Simulation summary

| formula | symmetry | method | net magnetic moment μ [Bohr magnetons per atom] |
|---|---|---|---|
| Ni₂TaTe₂ | Pnma | DFT (PBE) | 0.00 |